[r2SCAN+U] LiNiO2 [C2/m]: density = 4.84 g/cm³, formation energy with respect to competing phases = 6 meV per atom [lab value: LiNiO2 (layered, R-3m): density = 4.8 g/cm³ (theoretical (crystallographic) density)]
[a constant relaxation time in r2SCAN with spin-orbit coupling] Bi2CaLi4 [R-3m], temperature: 600, doping: 20: n-type Seebeck coefficient S (CRTA, n = 10²⁰ cm⁻³, T = 600 K) = -222 μV/K, CRTA Seebeck coefficient α at a p-type carrier density of 10²⁰ cm⁻³ and 600 K = 126 μV/K
[HSE] PbLaSbO6 [P312]: computed band gap = 3.85 eV
[r²SCAN] Sn3In2Rh6B2 [P-62m]: volume = 16.2 Å³ per atom